The recoil ejection of Si(OH) from the surface of Si$_{0.5}$Ge$_{0.5}$(100) with OH bound to the Si and H bound to the Ge of every dimer, alternately on either side of the row (Si(OH) launched outward along the surface normal as a whole with 8.413 eV, one trajectory, 2 Si-Si and 1 Si-Ge bonds to the substrate, Si 2.18 Å under the highest atom, 1.22 nm² surface cell, 0 K) was studied in r2SCAN molecular dynamics, where its maximum slab-atom displacement d$_{max}$ as the Si(OH) clears the surface equals 1.56 Å.